crystal & symmetry & case & theory & N(E) within ~0.4 eV of E_F [states/eV per atom] \\
\hline
C5 V2 Zr3 & C2/m & neutral Zr-on-vanadium antisite defect, 30-atom cell & HSE & 0.265 \\